Calculated properties

HSE06 on r²SCAN geometries predicts that an O atom (bonded to 2 In and 1 Ga; 3.53 Å from the defect) at an O vacancy (charge 0; the missing O was bonded to 2 In and 1 Zn; nearest metals In at 1.7 Å, In at 2.0 Å, Zn at 2.6 Å, Ga at 3.4 Å and Ga at 3.7 Å) in non-crystalline InGaZnO4 (remark: such values missed their lab check; a learned potential made the glass) has a ¹⁷O NMR quadrupolar coupling parameter C_Q of 5.77 MHz.
LAK on r²SCAN geometries gives an O atom (bonded to 1 In and 3 Ga; 2.50 Å from the defect) at an O vacancy holding one H (charge -1; as H on metal; the missing O was bonded to 1 In and 2 Ga; nearest metals Ga at 1.9 Å, Ga at 2.0 Å, In at 2.2 Å, In at 3.1 Å and Ga at 3.2 Å) in amorphous ternary oxide containing indium and gallium in a mole ratio of 1 to 1 (remark: such values missed their lab check; a learned potential made the glass; it may ionize in a larger cell; metals trap two of the electrons, and in HSE06 such forms are almost never as stable as charge +1) a ¹⁷O NMR quadrupolar coupling parameter C_Q of 3.37 MHz.
LAK on r²SCAN geometries predicts that an O atom (bonded to 2 Ga and 1 Zn at 1.91 to 1.98 Å) in amorphous mixed oxide of indium, gallium and zinc in the atomic proportions 1:2:1 (defect-free, melt-quenched sample 1) (remark: such values missed their lab check; a learned potential made the glass) has a ¹⁷O NMR quadrupolar coupling parameter C_Q of 3.29 MHz.
DFT-r2SCAN predicts that an O atom (bonded to 2 In and 1 Zn; 3.43 Å from the defect) at interstitial H (charge -1; as a hydroxyl; nearest metals In at 2.6 Å, In at 2.8 Å, Zn at 2.8 Å, In at 2.9 Å and Zn at 3.0 Å) in amorphous mixed oxide of indium, gallium and zinc in the atomic proportions 4:2:3 (remark: such values missed their lab check; a learned potential made the glass; it may ionize in a larger cell; metals trap two of the electrons, and in HSE06 such forms are almost never as stable as charge +1) has a ¹⁷O NMR quadrupolar coupling parameter C_Q of 4.88 MHz and a quadrupolar asymmetry of 0.61.
LAK on r²SCAN geometries gives an O atom (bonded to 2 In, 1 Ga and 1 Zn; 2.95 Å from the defect) at interstitial H (charge -1; as H on metal; nearest metals Ga at 1.6 Å, Zn at 2.4 Å, In at 2.7 Å, In at 3.3 Å and In at 3.3 Å) in amorphous mixed oxide of indium, gallium and zinc in the atomic proportions 2:1:1 (remark: such values missed their lab check; a learned potential made the glass; usually not the lowest form at this charge; the sign means little, as η is near 1) a ¹⁷O NMR quadrupolar coupling parameter C_Q of -2.84 MHz.